crystal & case & functional & remark & result \\
\hline
an isolated pair of neutral Sc and Cr atoms & lowest electronic state found, relative to the separate atoms & scalar-relativistic PBE0 & not checked against measurements & interaction energy at a separation of 1.8 Å 0.581 eV; interaction energy at a separation of 2 Å 0.132 eV \\
Se + Ba system (two neutral atoms in free space) & lowest potential curve found, separated-atom asymptote set to zero & scalar-relativistic ωB97M-V & not checked against measurements & interaction energy at a separation of 0.3 Å 10987.7 eV; interaction energy at a separation of 0.35 Å 7479.8 eV; interaction energy at a separation of 0.4 Å 5152.1 eV; interaction energy at a separation of 0.45 Å 3639.7 eV; interaction energy at a separation of 0.5 Å 2665.1 eV; interaction energy at a separation of 0.6 Å 1533.1 eV \\
Co + Xe system (two neutral atoms in free space) & lowest potential curve found, separated-atom asymptote set to zero & scalar-relativistic PBE0 & not checked against measurements & interaction energy at a separation of 0.7 Å 681.2 eV; interaction energy at a separation of 0.8 Å 419.2 eV; interaction energy at a separation of 0.9 Å 257.9 eV; interaction energy at a separation of 1 Å 158.9 eV; interaction energy at a separation of 1.1 Å 100.5 eV; interaction energy at a separation of 1.2 Å 65.85 eV \\
Ca + W system (two neutral atoms in free space) & lowest potential curve found, separated-atom asymptote set to zero & scalar-relativistic PBE0 & not checked against measurements; lacks spin-orbit coupling, which matters here & interaction energy at a separation of 1.6 Å 9.565 eV; interaction energy at a separation of 1.8 Å 3.973 eV; interaction energy at a separation of 2 Å 1.793 eV; interaction energy at a separation of 2.2 Å 0.695 eV; interaction energy at a separation of 2.4 Å -0.102 eV; interaction energy at a separation of 2.6 Å -0.711 eV \\
Ru + Cd system (two neutral atoms in free space) & lowest potential curve found, separated-atom asymptote set to zero & scalar-relativistic Hartree-Fock & not checked against measurements & interaction energy at a separation of 2.4 Å 0.946 eV; interaction energy at a separation of 2.6 Å 0.365 eV \\
Al + I system (two neutral atoms in free space) & lowest potential curve found, separated-atom asymptote set to zero & scalar-relativistic Hartree-Fock & not checked against measurements & interaction energy at a separation of 0.25 Å 7390.3 eV; interaction energy at a separation of 0.3 Å 4933.8 eV; interaction energy at a separation of 0.35 Å 3430.0 eV; interaction energy at a separation of 0.4 Å 2422.6 eV; interaction energy at a separation of 0.45 Å 1756.8 eV; interaction energy at a separation of 0.5 Å 1309.7 eV \\
Sc + Bi system (two neutral atoms in free space) & lowest potential curve found, separated-atom asymptote set to zero & scalar-relativistic PBE0 & not checked against measurements & interaction energy at a separation of 0.7 Å 775.4 eV; interaction energy at a separation of 0.8 Å 474.5 eV; interaction energy at a separation of 0.9 Å 303.5 eV; interaction energy at a separation of 1 Å 200.8 eV \\
Os + Bi system (two neutral atoms in free space) & lowest potential curve found, separated-atom asymptote set to zero & scalar-relativistic LDA & not checked against measurements & interaction energy at a separation of 1 Å 370.9 eV; interaction energy at a separation of 1.1 Å 236.9 eV \\
Si + Pb system (two neutral atoms in free space) & lowest potential curve found, separated-atom asymptote set to zero & scalar-relativistic Hartree-Fock & not checked against measurements; lacks spin-orbit coupling, which matters here & interaction energy at a separation of 1 Å 141.6 eV; interaction energy at a separation of 1.1 Å 91.66 eV; interaction energy at a separation of 1.2 Å 60.61 eV; interaction energy at a separation of 1.3 Å 40.67 eV; interaction energy at a separation of 1.4 Å 27.49 eV; interaction energy at a separation of 1.5 Å 18.59 eV \\
Ti + W system (two neutral atoms in free space) & lowest potential curve found, separated-atom asymptote set to zero & scalar-relativistic ωB97M-V & not checked against measurements & interaction energy at a separation of 0.3 Å 9128.1 eV; interaction energy at a separation of 0.35 Å 6087.5 eV; interaction energy at a separation of 0.4 Å 4155.5 eV; interaction energy at a separation of 0.45 Å 2897.2 eV; interaction energy at a separation of 0.5 Å 2072.0 eV; interaction energy at a separation of 0.6 Å 1129.7 eV \\
Mn + Zn system (two neutral atoms in free space) & lowest potential curve found, separated-atom asymptote set to zero & scalar-relativistic LDA & not checked against measurements & interaction energy at a separation of 0.6 Å 630.8 eV; interaction energy at a separation of 0.7 Å 362.3 eV; interaction energy at a separation of 0.8 Å 220.4 eV; interaction energy at a separation of 0.9 Å 137.0 eV; interaction energy at a separation of 1 Å 85.51 eV; interaction energy at a separation of 1.1 Å 54.25 eV \\
Sn + Lu system (two neutral atoms in free space) & lowest potential curve found, separated-atom asymptote set to zero & scalar-relativistic CCSD(T) & not checked against measurements & interaction energy at a separation of 1.1 Å 174.5 eV; interaction energy at a separation of 1.2 Å 115.9 eV; interaction energy at a separation of 1.3 Å 77.27 eV; interaction energy at a separation of 1.4 Å 51.53 eV; interaction energy at a separation of 1.5 Å 34.35 eV; interaction energy at a separation of 1.6 Å 22.84 eV \\
an isolated pair of neutral Cr and Ru atoms & lowest electronic state found, relative to the separate atoms & scalar-relativistic CCSD(T) & not checked against measurements; less sure, as one determinant describes the pair poorly & interaction energy at a separation of 1.3 Å 16.97 eV; interaction energy at a separation of 1.4 Å 7.826 eV; interaction energy at a separation of 1.5 Å 2.705 eV; interaction energy at a separation of 1.6 Å 0.021 eV; interaction energy at a separation of 1.8 Å -1.830 eV \\
an isolated pair of neutral Kr and Nb atoms & lowest electronic state found, relative to the separate atoms & scalar-relativistic LDA & not checked against measurements & interaction energy at a separation of 1.3 Å 56.85 eV; interaction energy at a separation of 1.4 Å 38.21 eV; interaction energy at a separation of 1.5 Å 25.61 eV; interaction energy at a separation of 1.6 Å 17.13 eV; interaction energy at a separation of 1.8 Å 7.385 eV; interaction energy at a separation of 2 Å 2.751 eV \\
Fe + Co system (two neutral atoms in free space) & lowest potential curve found, separated-atom asymptote set to zero & scalar-relativistic CCSD(T) & not checked against measurements & interaction energy at a separation of 0.6 Å 575.3 eV; interaction energy at a separation of 0.7 Å 313.8 eV; interaction energy at a separation of 0.9 Å 104.5 eV; interaction energy at a separation of 1 Å 60.21 eV; interaction energy at a separation of 1.1 Å 34.61 eV; interaction energy at a separation of 1.2 Å 20.11 eV \\
an isolated pair of neutral Ne and Sc atoms & lowest electronic state found, relative to the separate atoms & scalar-relativistic LDA & not checked against measurements & interaction energy at a separation of 0.4 Å 959.0 eV; interaction energy at a separation of 0.45 Å 705.5 eV; interaction energy at a separation of 0.5 Å 514.1 eV; interaction energy at a separation of 0.6 Å 280.7 eV; interaction energy at a separation of 0.7 Å 163.7 eV; interaction energy at a separation of 0.8 Å 102.3 eV \\
Cu + Re system (two neutral atoms in free space) & lowest potential curve found, separated-atom asymptote set to zero & scalar-relativistic LDA & not checked against measurements; lacks spin-orbit coupling, which matters here & interaction energy at a separation of 1 Å 146.6 eV; interaction energy at a separation of 1.1 Å 88.91 eV; interaction energy at a separation of 1.2 Å 54.26 eV; interaction energy at a separation of 1.3 Å 33.31 eV; interaction energy at a separation of 1.4 Å 20.22 eV; interaction energy at a separation of 1.5 Å 12.01 eV \\
Si + Ge system (two neutral atoms in free space) & lowest potential curve found, separated-atom asymptote set to zero & scalar-relativistic Hartree-Fock & not checked against measurements & interaction energy at a separation of 0.5 Å 893.3 eV; interaction energy at a separation of 0.6 Å 515.4 eV; interaction energy at a separation of 0.7 Å 293.1 eV; interaction energy at a separation of 0.8 Å 173.1 eV; interaction energy at a separation of 0.9 Å 107.6 eV; interaction energy at a separation of 1 Å 69.90 eV \\
an isolated pair of neutral S and Cr atoms & lowest electronic state found, relative to the separate atoms & scalar-relativistic PBE0 & not checked against measurements & interaction energy at a separation of 1.1 Å 40.88 eV; interaction energy at a separation of 1.2 Å 25.82 eV; interaction energy at a separation of 1.3 Å 15.49 eV; interaction energy at a separation of 1.4 Å 8.720 eV; interaction energy at a separation of 1.5 Å 4.276 eV; interaction energy at a separation of 1.6 Å 1.165 eV \\
Ru + Ir system (two neutral atoms in free space) & lowest potential curve found, separated-atom asymptote set to zero & scalar-relativistic LDA & not checked against measurements; lacks spin-orbit coupling, which matters here & interaction energy at a separation of 1.1 Å 140.0 eV; interaction energy at a separation of 1.2 Å 81.77 eV; interaction energy at a separation of 1.3 Å 46.13 eV; interaction energy at a separation of 1.4 Å 24.37 eV; interaction energy at a separation of 1.5 Å 11.23 eV; interaction energy at a separation of 1.6 Å 3.413 eV \\
Nb + Os system (two neutral atoms in free space) & lowest potential curve found, separated-atom asymptote set to zero & scalar-relativistic MP2 & not checked against measurements; lacks spin-orbit coupling, which matters here; far from CCSD(T), as second order isn't enough & interaction energy at a separation of 1.4 Å 19.44 eV; interaction energy at a separation of 1.5 Å 6.277 eV; interaction energy at a separation of 1.6 Å -1.804 eV; interaction energy at a separation of 2 Å -7.006 eV \\
Co + In system (two neutral atoms in free space) & lowest potential curve found, separated-atom asymptote set to zero & scalar-relativistic MP2 & not checked against measurements; less sure, as one determinant describes the pair poorly; far from CCSD(T), as second order isn't enough & interaction energy at a separation of 1.8 Å -0.068 eV \\
Cl + Lu system (two neutral atoms in free space) & lowest potential curve found, separated-atom asymptote set to zero & scalar-relativistic ωB97M-V & not checked against measurements & interaction energy at a separation of 0.7 Å 526.2 eV; interaction energy at a separation of 0.8 Å 324.6 eV; interaction energy at a separation of 0.9 Å 203.1 eV; interaction energy at a separation of 1 Å 128.3 eV; interaction energy at a separation of 1.1 Å 83.27 eV; interaction energy at a separation of 1.2 Å 55.12 eV \\
Zn + Nb system (two neutral atoms in free space) & lowest potential curve found, separated-atom asymptote set to zero & scalar-relativistic Hartree-Fock & not checked against measurements & interaction energy at a separation of 2.2 Å 1.661 eV; interaction energy at a separation of 2.4 Å 0.749 eV; interaction energy at a separation of 2.6 Å 0.308 eV \\
P + Tl system (two neutral atoms in free space) & lowest potential curve found, separated-atom asymptote set to zero & scalar-relativistic LDA & not checked against measurements; lacks spin-orbit coupling, which matters here & interaction energy at a separation of 1.6 Å 7.795 eV; interaction energy at a separation of 1.8 Å 1.508 eV; interaction energy at a separation of 2 Å -0.929 eV; interaction energy at a separation of 2.2 Å -1.964 eV; interaction energy at a separation of 2.4 Å -2.311 eV \\
an isolated pair of neutral Be and La atoms & lowest electronic state found, relative to the separate atoms & scalar-relativistic PBE0 & not checked against measurements & interaction energy at a separation of 0.9 Å 77.88 eV; interaction energy at a separation of 1 Å 52.60 eV; interaction energy at a separation of 1.1 Å 35.25 eV; interaction energy at a separation of 1.2 Å 23.32 eV; interaction energy at a separation of 1.3 Å 15.31 eV; interaction energy at a separation of 1.4 Å 10.06 eV \\
Mg + K system (two neutral atoms in free space) & lowest potential curve found, separated-atom asymptote set to zero & scalar-relativistic CCSD(T) & not checked against measurements & interaction energy at a separation of 0.125 Å 11418.0 eV; interaction energy at a separation of 0.15 Å 8347.7 eV; interaction energy at a separation of 0.2 Å 4832.5 eV; interaction energy at a separation of 0.25 Å 3035.4 eV; interaction energy at a separation of 0.3 Å 2048.8 eV; interaction energy at a separation of 0.35 Å 1471.9 eV \\
Ru + Cs system (two neutral atoms in free space) & lowest potential curve found, separated-atom asymptote set to zero & scalar-relativistic Hartree-Fock & not checked against measurements & interaction energy at a separation of 1.4 Å 52.66 eV; interaction energy at a separation of 1.5 Å 34.90 eV; interaction energy at a separation of 1.6 Å 23.31 eV; interaction energy at a separation of 1.8 Å 10.78 eV; interaction energy at a separation of 2 Å 5.620 eV; interaction energy at a separation of 2.2 Å 3.282 eV \\
K + Fe system (two neutral atoms in free space) & lowest potential curve found, separated-atom asymptote set to zero & scalar-relativistic Hartree-Fock & not checked against measurements & interaction energy at a separation of 1.1 Å 51.66 eV; interaction energy at a separation of 1.2 Å 36.71 eV; interaction energy at a separation of 1.3 Å 26.22 eV; interaction energy at a separation of 1.4 Å 18.94 eV; interaction energy at a separation of 1.5 Å 13.92 eV; interaction energy at a separation of 1.6 Å 10.47 eV \\
an isolated pair of neutral Ba and Tl atoms & lowest electronic state found, relative to the separate atoms & scalar-relativistic PBE0 & not checked against measurements; lacks spin-orbit coupling, which matters here & interaction energy at a separation of 2 Å 9.084 eV; interaction energy at a separation of 2.2 Å 4.395 eV; interaction energy at a separation of 2.4 Å 1.760 eV; interaction energy at a separation of 2.6 Å 0.346 eV; interaction energy at a separation of 2.8 Å -0.360 eV \\
He + Ge system (two neutral atoms in free space) & lowest potential curve found, separated-atom asymptote set to zero & scalar-relativistic CCSD(T) & not checked against measurements & interaction energy at a separation of 1.3 Å 3.499 eV; interaction energy at a separation of 1.4 Å 2.376 eV; interaction energy at a separation of 1.5 Å 1.642 eV; interaction energy at a separation of 1.6 Å 1.148 eV; interaction energy at a separation of 1.8 Å 0.568 eV; interaction energy at a separation of 2 Å 0.274 eV \\
Al + K system (two neutral atoms in free space) & lowest potential curve found, separated-atom asymptote set to zero & scalar-relativistic MP2 & not checked against measurements & interaction energy at a separation of 1.5 Å 12.82 eV; interaction energy at a separation of 1.6 Å 9.339 eV; interaction energy at a separation of 1.8 Å 5.182 eV; interaction energy at a separation of 2 Å 2.910 eV; interaction energy at a separation of 2.2 Å 1.551 eV; interaction energy at a separation of 2.4 Å 0.733 eV \\